{"formula": "ordered Hf₀.₅Ti₀.₂₅Zr₀.₂₅S₂", "sg": "P2/m", "xc": "LAK", "remark": "doubtful: it includes the strain energy of another functional's geometry", "energy of mixing from Hf3ZrS8 and Ti3ZrS8 in the P2/m structure [meV/atom]": 6.446}